Simulation summary

Formula  Symmetry  System  experiment  Theory  Remark  Result
delta-aluminium hydroxide  -  -  -  r2SCAN  signs depend on the cell's orientation  piezoelectric stress coefficient (e14) -0.14 C/m²; piezoelectric stress coefficient (e25) 0.00 C/m²; piezoelectric stress coefficient (e36) -0.04 C/m²
Mg2SnGeN4  Pmn21, no. 31  p-type transport  -  r²SCAN + spin-orbit coupling  -  Seebeck coefficient at 600 K (doping 1e+18 per cm³) 785 μV/K; Seebeck coefficient at 600 K (doping 1e+19 per cm³) 587 μV/K; Seebeck coefficient at 600 K (doping 1e+20 per cm³) 390 μV/K; Seebeck coefficient at 600 K (doping 1e+21 per cm³) 201 μV/K
ZnMnAl4Se8  C2, no. 5  -  -  r²SCAN and HSE06  signs depend on the cell's orientation  piezoelectric stress coefficient (e34) 0.09 C/m²; piezoelectric stress coefficient (e36) 0.00 C/m²
C-type yttria  -  -  linear thermal expansion coefficient 8.2 10⁻⁶/K (273 to 1273 K)  r2SCAN  -  mean linear thermal expansion (100 K) 2.0 ppm/K; mean linear thermal expansion (200 K) 5.1 ppm/K; mean linear thermal expansion (300 K) 6.5 ppm/K; mean linear thermal expansion (400 K) 7.2 ppm/K; mean linear thermal expansion (500 K) 7.5 ppm/K; mean linear thermal expansion (700 K) 7.9 ppm/K
AgCuCdGeSe4  I-4, no. 82  -  -  HSE06 + spin-orbit coupling  -  undoped Seebeck coefficient with scattering by density of states (600 K) -635 μV/K; undoped Seebeck coefficient with scattering by density of states (900 K) -413 μV/K
sodium orthoantimonate (Na3SbO4)  P2/c, no. 13  conduction electrons  -  HSE06 + spin-orbit coupling  -  Seebeck coefficient at 300 K (doping 1e+18 per cm³) -376 μV/K; Seebeck coefficient at 300 K (doping 1e+19 per cm³) -188 μV/K; Seebeck coefficient at 300 K (doping 1e+20 per cm³) -56 μV/K
KY(SeO3)2  Pnma, no. 62  -  -  r2SCAN  -  hole Frohlich coupling 6.88; mean longitudinal polar phonon 45 meV
nickelaustinite (CaNi(AsO4)(OH))  -  -  -  r²SCAN+U  without LO-TO splitting  highest zone-center phonon 3508 cm⁻¹
arsenic pentaselenide (As2Se5)  Fdd2, no. 43  -  -  r²SCAN+rVV10  -  nearest neighbours (Se–Se) 2.35 Å; nearest neighbours (As–Se) 2.39 Å
Sr3Zn2P4  C2/m, no. 12  p-type transport  -  HSE06 + spin-orbit coupling  -  Seebeck coefficient at 600 K (doping 1e+18 per cm³) 56 μV/K; Seebeck coefficient at 600 K (doping 1e+19 per cm³) 236 μV/K; Seebeck coefficient at 600 K (doping 1e+20 per cm³) 140 μV/K
ordered Cd0.5Zn0.5Se  Cm, no. 8  -  -  r²SCAN and r²SCAN+rVV10  -  highest polar longitudinal frequency 239 cm-1
LiBaSb  P63/mmc  -  -  r²SCAN+rVV10  -  vibrational free energy (50 K) 27 meV/atom; vibrational free energy (100 K) 21 meV/atom; vibrational free energy (200 K) -4 meV/atom; vibrational free energy (298 K) -40 meV/atom; vibrational free energy (600 K) -192 meV/atom; vibrational free energy (1000 K) -453 meV/atom
Gd3InO6  Cmc21, no. 36  -  -  r2SCAN  -  highest phonon frequency 629 cm-1; highest longitudinal phonon frequency at gamma 629 cm-1; mean phonon frequency 294 cm-1; Debye temperature of the mean phonon frequency 565 K; widest phonon gap 14 cm-1; zero point energy 54.7 meV/atom
Ti2VO4  Fdd2, no. 43  -  -  r²SCAN+U  -  mean on site force constant (Ti) 244 N/m; mean on site force constant (V) 274 N/m; mean on site force constant (O) 193 N/m
indium monotelluride (InTe)  Fm-3m, no. 225  In 3d core level, reference: indium, in space group 139  -  r2SCAN  -  binding energy from the Fermi level 444.16 eV; binding energy shift 0.26 eV; initial state part of the shift 0.19 eV; screening part of the shift 0.08 eV
NaNpO2(CO3)  Pmn21, no. 31  -  -  r²SCAN and HSE06  signs depend on the cell's orientation  piezoelectric stress coefficient (e15) -0.41 C/m²; piezoelectric stress coefficient (e24) 0.18 C/m²; piezoelectric stress coefficient (e31) -0.06 C/m²; piezoelectric stress coefficient (e32) 0.09 C/m²; piezoelectric stress coefficient (e33) -0.06 C/m²